PBEsol run on Ti3FeAl3Si2 in P31m, neutral Fe-on-Ti antisite, 27-atom cell finished: electronic DOS in a window of about ±0.4 eV centered on the Fermi energy = 0.667 states/eV per atom, spin polarization around the Fermi energy = -10.81 %, maximum local spin moment = 1.845 μB
PBEsol run on In2O3 in Pbcn finished: heat of formation = -1.65 eV per atom [expt.: In2O3 (Ia-3): formation enthalpy -930.9 kJ/mol (298 K)]
LDA run on trigonal Bi1 La3 Se2 in No. 164, (10-10)-oriented surface, 7.6 Å film (remark: doubtful) finished: electronic DOS in a window of about ±0.2 eV centered on the Fermi energy = 0.659 states/eV per atom
LDA run on cubic SrTiO3 in Pm-3m, Zr substituting for Sr, 25% Zr (remark: doubtful: the moment doesn't fit the electron count, so bands are partly filled on this k-mesh) finished: total spin moment m_s of the cell = 1.056 μB, maximum local spin moment = 0.219 μB